When K2Li3AgV2O8 (space group P-4, #81) is calculated with optB88-vdW (remark: doubtful: it includes the strain energy of another functional's geometry), the enthalpy of mixing ΔH_mix from the I-42m end members KAg2VO4 and KLi2VO4 is -4.016 meV atom⁻¹.